crystal & symmetry & system & theory & remark & surface energy [J/m2] \\
\hline
Sc3Ir2In3 & #189 & (10-10) face & r2SCAN meta-GGA & - & 1.30 \\
Ta2Nb & #69 & (010) face & r2SCAN meta-GGA & - & 2.44 \\
CuHg2GaSe4 & #82 & (110) face & r2SCAN+rVV10 & - & 0.48 \\
HfZr2O & #52 & (011) face & r2SCAN+rVV10 & - & 2.17 \\
Ni8ZnSi2 & #71 & (010) face, nonmagnetic calculation & r2SCAN meta-GGA & - & 2.33 \\
BaRu4Sb12 & Im-3 & (301) surface & r2SCAN meta-GGA & - & 1.05 \\
Tb3Al & Pm-3m & (221) surface & r2SCAN meta-GGA & - & 1.14 \\
SrYIn & P63/mmc & (10-12) surface & r2SCAN meta-GGA & - & 0.63 \\
Ti3MoAl2 & #164 & (10-10) face & r2SCAN meta-GGA & - & 2.42 \\
LiBa4CaSi8B4O28 & Cm & (13-1) surface & r2SCAN meta-GGA & perhaps lowered by a distortion & 0.97 \\
zinc aluminum selenide & #82 & (101) face & r2SCAN meta-GGA & may be polar & 0.53 \\
ordered Ba0.75Sr0.25TiO3 & #107 & (001) face & r2SCAN+rVV10 & - & 1.39 \\